Calculated properties

1. CH2CHC(O)CHCHC* + O* → CH2CHC(O)CHCC* + OH* on Rh(211): rev-vdW-DF2 (remark: not checked against measurements) reaction energy E_rxn, non-interacting separate adsorbates -0.01 eV
2. glassy InGaZnO4, O atom (bonded to 3 Ga; 3.04 Å from the defect) at interstitial H (charge -1; as a hydroxyl; nearest metals Ga at 2.5 Å, Ga at 2.5 Å, Ga at 2.8 Å, Ga at 2.9 Å and In at 3.0 Å): HSE06 on r2SCAN geometries (remark: such values missed their lab check; a learned potential made the glass; metals trap two of the electrons, and in HSE06 such forms are almost never as stable as charge +1; includes a lasting rearrangement of the glass) ¹⁷O NMR quadrupolar coupling parameter C_Q 4.04 MHz
3. amorphous Al2O3 with 7.2 OH/nm², GaCl3 adsorbed on a full inhibitor layer of (dimethylamino)trimethylsilane (bound by SiMe3(NMe2) + H* → SiC3H9* + C2H7N; 2.7 per nm²), less one molecule per cell,, A = 1.11 nm², P = 10 Pa: transition-state theory on ωB97M-V//r2SCAN+rVV10 (remark: not checked against measurements; one patch of a glass that a learned potential made; the slab has a lower form; with estimated vibrations) log10 of the equilibrium fractional coverage by the intact molecule at 250 °C, ignoring reactions 0.0
4. H_ad–Mo_W complex, free-standing 2H-phase WSe2 single layer: HSE (remark: the same atoms are lower as another defect; such sites, shapes and spins missed their lab check) nearest-neighbor Mo–Se distance in charge state 0 2.50 Å, atomic charge of Mo by Bader partitioning, total charge 0 0.99 e, nearest-neighbor H–Se distance in charge state 0 1.53 Å, vertical distance of H above the outermost atomic plane, charge 0 1.14 Å, atomic charge of H by Bader partitioning, total charge 0 -0.08 e, total spin moment, charge state -1 0.0 μ_B
5. AlH2(CH3) adsorbed on Al/Ir-terminated IrAl(110): r2SCAN+rVV10//rev-vdW-DF2 (remark: the same calculation in rev-vdW-DF2 missed its lab check; a bond is so stretched that an adsorbate may be little more than its pieces) E_ads (negative if bound) -4.41 eV, reaction energy of formation from solid aluminum, gaseous CH4 and gaseous H2 -2.66 eV
6. surface reaction CHCHC(O)CHCCHC_ads → CCHC(O)CHCCHC_ads + H_ads on single-crystal Ru(0001): harmonic transition-state theory on RPBE//rev-vdW-DF2 base-10 logarithm of the forward reaction rate constant in s⁻¹ at 200 °C 11.2, base-10 logarithm of the forward reaction rate constant in s⁻¹ at 300 °C 11.6, base-10 logarithm of the forward reaction rate constant in s⁻¹ at 400 °C 11.9, base-10 logarithm of the per-site reverse rate constant in s⁻¹ at 300 °C and unit coverages 7.9
7. amorphous Si3N4 with 4.3 NH2 and 4.3 NH per nm², reaction [CH3O3S]* + MoCl5 → Cl* + [CH3O3S]MoCl4 at a full inhibitor layer of methanesulfonic acid (bound by MeSO3H + NH2* → CH3SO3* + NH3; 3.4 per nm²), 1.16 nm² cell: HSE06-D3(BJ)//r2SCAN+rVV10 (remark: not checked against measurements; its edge-sharing tetrahedra may be unusually reactive; one patch of a glass that a learned potential made; the slab has a lower form) transition-state level, with the zero of energy at the separated reactants 1.43 eV, reaction barrier from the adsorbed state 2.32 eV, reaction energy to the adsorbed products, relative to the separated reactants -0.34 eV, overall reaction energy, separated reactants to separated products 0.69 eV
8. 4H-SiC, Fe dopant on a Si site (Fe_Si), 4H structure, h site of the Si sublattice, 1 × 10^20 charge-neutral defects per cm³: PBEsol (partly with r2SCAN force constants) + T-matrix and Boltzmann transport (remark: the same calculation in r2SCAN missed its lab check; from a small supercell, whose images affect the defect strongly) ⟨τph-def⁻¹⟩ at 2 THz (mass difference only) 0.088 ns⁻¹, ⟨τph-def⁻¹⟩ at 3 THz (mass difference only) 0.53 ns⁻¹, ⟨τph-def⁻¹⟩ at 4 THz (mass difference only) 2.2 ns⁻¹, ⟨τph-def⁻¹⟩ at 6 THz (mass difference only) 30 ns⁻¹, ⟨τph-def⁻¹⟩ at 8 THz (mass difference only) 84 ns⁻¹, ⟨τph-def⁻¹⟩ at 12 THz (mass difference only) 40 ns⁻¹
9. baddeleyite-type HfO2, Zr dopant on a Hf site complexed with the O vacancy (Zr_Hf–V_O), charge 0, on the O site with 4 Hf at 2.14 to 2.25 Å, atom: O with 3 Hf at 2.16 to 2.21 Å and 1 Zr at 2.22 Å, 2.2 Å from the defect: r2SCAN ΔSCF (remark: such values missed their lab check) O 1s core-level shift relative to the same site in the perfect crystal 0.03 eV, O 1s core-level binding energy shift relative to the average over O sites in the perfect crystal 0.27 eV, O 1s initial-state CLS vs. the equivalent site in defect-free bulk 0.14 eV, final-state contribution to the O 1s core-level shift relative to the same site in the perfect crystal -0.11 eV
10. a-In–Ga–Zn–O with cation ratio In:Ga:Zn = 1:3:2, Ga atom (bonded to 4 O; 3.59 Å from the defect) at an O vacancy holding two H (charge +2; as one H on metal and a hydroxyl; the missing O was bonded to 2 In, 1 Ga and 1 Zn; nearest metals Ga at 1.7 Å, In at 2.2 Å, Zn at 2.6 Å, In at 2.7 Å and Ga at 3.7 Å): r²SCAN (remark: not checked against measurements; a learned potential made the glass; without the cell's charged background, about 0.2 eV higher per unit of positive charge; with the core hole its sign may differ) initial-state chemical shift of the Ga 1s binding energy from its mean in the defect-free film 0.32 eV, initial-state gallium 1s core-electron binding energy minus that of the same atom without the defect 0.15 eV
11. amorphous Si2N2O functionalized with NH2 at 1.7/nm², OH at 3.4/nm² and NH at 3.4/nm², reaction O-[C3H9Si]* + MoO2Cl2 → O-MoOCl2(O[C3H9Si])* at a full inhibitor layer of (dimethylamino)trimethylsilane (bound by SiMe3(NMe2) + H* → SiC3H9* + C2H7N; 2.5 per nm²), A = 1.18 nm², P = 10 Pa: transition-state theory on rev-vdW-DF2//r2SCAN+rVV10 (remark: not checked against measurements; its edge-sharing tetrahedra may be unusually reactive; one patch of a glass that a learned potential made; the slab has a lower form; with estimated vibrations) log10 of the rate constant from the adsorbed state in s⁻¹ at 400 °C -2.0
12. gas-phase reaction SiI2(CH3)2 → SiI(CH3)2 + I: a collision-limit estimate on PBE0-D3(BJ) with Lindemann falloff (remark: not checked against measurements) lg(k_upper / s⁻¹) at 300 °C, 100 Pa of N2 -11.1